First-principles data

a free-standing (100) film of 8 cation layers cut from monoclinic (P21/c) ZrO2 (bare) was studied in r2SCAN+rVV10 (remark: not checked against measurements), where its surface formation energy (mean of both faces) equals 2.0 J m-2, its energy with respect to the bulk monoclinic (P21/c) phase equals 421.7 meV per cation and its absolute vacuum-level difference between the two surfaces equals 0.00 eV.

Within PBEsol on r2SCAN+rVV10 geometries, a free-standing (100) film of 6 cation layers cut from monoclinic (P21/c) Hf0.5Zr0.5O2 (Hf and Zr in alternate planes, 1×2 cell, bare) (remark: not checked against measurements) is found to have a surface formation energy (mean of both faces) of 1.7 J m-2, an energy with respect to the bulk monoclinic (P21/c) phase of 484.3 meV per cation and an absolute vacuum-level difference between the two surfaces of 0.00 eV.

Within HSE06 on r2SCAN+rVV10 geometries, a free-standing (011) film of 6 cation layers cut from polar orthorhombic (Pca21) HfO2 (polar axis c, with 3 H2O taken up on each face and 1 × (H⁺ taken off on the positive face and H⁺ added on the negative face) per 37 Å² cell) (remark: not checked against measurements) is found to have a surface formation energy (mean of both faces, relative to the crystal and free H2O at 0 K) of -0.1 J m-2, a ΔE vs. bulk m-phase (P21/c) and free H2O at 0 K of 40.6 meV per cation, a parent bulk phase energy with the monoclinic (P21/c) bulk set to zero of 72.4 meV per cation and a change in total energy per cell when the adsorbate-free film takes up H2O (negative if stabilizing) of -8.704 eV.